Computed values

Within transition-state theory on rev-vdW-DF2//r²SCAN+rVV10, the reaction O-H* + Ru(tmm)(CO)3 → O-Ru(CO)3(tmm·H)* (Ru(tmm)(CO)3 = tricarbonyl(trimethylenemethane)ruthenium) on aminated monoclinic HfO2(001), with 3.8 bridging NH2 and 3.8 bridging OH per nm² (1.06 nm² cell, gas at 10 Pa) (remark: this method missed its lab check on sticking probabilities; a lower path may exist; a lower, reacted state exists; crowded by its periodic images; the slab has a lower form; with estimated vibrations) is found to have a log10 of the net rate per site in s⁻¹ at 150 °C, ignoring competing reactions of -24.4, a log10 of the net rate per site in s⁻¹ at 250 °C, ignoring competing reactions of -19.7, a log10 of the net rate per site in s⁻¹ at 350 °C, ignoring competing reactions of -16.5 and a log10 of the net rate per site in s⁻¹ at 450 °C, ignoring competing reactions of -14.1.
The reaction MoCl5 → MoCl4* + Cl* at a full inhibitor layer of butanal (bound by butanal → C4H7O* + ½ H2; 4.0 per nm²), less one molecule per cell, on bare W(110) (1.48 nm² cell, gas at 10 Pa) was studied in transition-state theory on optB88-vdW//r²SCAN+rVV10 (remark: not checked against measurements; other bonds change too; the inhibitors move aside, over an unknown barrier; the product can fall back, so it assumes a further step that takes 1 s; with estimated vibrations), where its log10 of the net rate per site in s⁻¹ at 250 °C, ignoring competing reactions equals -7.5, its log10 of the net rate per site in s⁻¹ at 400 °C, ignoring competing reactions equals -5.7 and its log10 of the net rate per site in s⁻¹ at 550 °C, ignoring competing reactions equals -4.4.
Within transition-state theory on HSE06-D3(BJ)//r²SCAN+rVV10, the reaction O-H* + Ta(NtBu)(NMe2)3 → O-Ta(NHtBu)(NMe2)3* (Ta(NtBu)(NMe2)3 = (tert-butylimido)tris(dimethylamido)tantalum) at a full inhibitor layer of (dimethylamino)trimethylsilane (bound by SiMe3(NMe2) + H* → SiC3H9* + C2H7N; 2.8 per nm²), less one molecule per cell, on amorphous SiO2 with 4.1 OH per nm² (1.45 nm² cell, gas at 10 Pa) (remark: not checked against measurements; one patch of a glass that a learned potential made; the product can fall back, so it assumes a further step that takes 1 s; the slab has a lower form; with estimated vibrations) is found to have a log10 of the net rate per site in s⁻¹ at 150 °C, ignoring competing reactions of -4.9, a log10 of the net rate per site in s⁻¹ at 250 °C, ignoring competing reactions of -7.3 and a log10 of the net rate per site in s⁻¹ at 350 °C, ignoring competing reactions of -8.9.
Within transition-state theory on rev-vdW-DF2//r²SCAN+rVV10, the reaction Mo(CO)6 → Mo(CO)5* + CO* at a full inhibitor layer of 1,3-dimethylimidazol-2-ylidene (bound by IMe → C5H7N2* + ½ H2; 3.4 per nm²), less one molecule per cell, on TiN (100), bare (1.78 nm² cell, gas at 10 Pa) (remark: not checked against measurements; from a constrained structure, not a true saddle; the product can fall back, so it assumes a further step that takes 1 s; with estimated vibrations) is found to have a log10 of the net rate per site in s⁻¹ at 150 °C, ignoring competing reactions of -9.2, a log10 of the net rate per site in s⁻¹ at 250 °C, ignoring competing reactions of -10.5 and a log10 of the net rate per site in s⁻¹ at 350 °C, ignoring competing reactions of -11.3.